Simulation summary

formula & space group & theory & formation energy from the elements [eV/atom] \\
\hline
Ga$_{2}$Mo & P6$_{2}$22 & hybrid DFT (HSE06) & -0.04 \\
O$_{8}$TiV$_{2}$Zn & C2/m & hybrid DFT (HSE06) & -2.44 \\
BC$_{35}$N$_{2}$ & Cm & r2SCAN+rVV10 & -0.04 \\
ordered Cd$_{0.5}$Zn$_{0.5}$Se$_{0.5}$S$_{0.5}$ & R3m & DFT (r2SCAN) & -0.79 \\
BiTe$_{2}$ & P-3m1 & rev-vdW-DF2 & -0.09 \\
Ag$_{6}$Cs$_{2}$Cu$_{44}$K & P-3m1 & DFT (r2SCAN) & 0.04 \\
Rb3Y18Sn4Se17 & Cm & DFT (r2SCAN) & -1.82 \\
BaSrSi3O8 & P21/c & DFT (r2SCAN) & -3.16 \\